crystal  symmetry  functional  result
HfAl2  Fd-3m  r2SCAN  N(E_F) with SOC 0.24 per eV per atom; cohesion energy calculated with SO coupling 4.91 eV atom⁻¹
tetragonal BaIrGeBi  P4/nmm  r2SCAN+rVV10  average net Bader charge per Ba atom 1.28 e; average net Bader charge per Ir atom -0.80 e; average net Bader charge per Ge atom -0.01 e; average net Bader charge per Bi atom -0.48 e
tetragonal La2Pd4AgSn3 intermetallic  P-4m2  r2SCAN  real part ε_1 of the complex permittivity for 633 nm light -3.6; imaginary dielectric function ε_2(633 nm) 14
tetragonal Ni4ZnAl3 intermetallic  P4/mmm  r2SCAN  V/N 12 Å³ per atom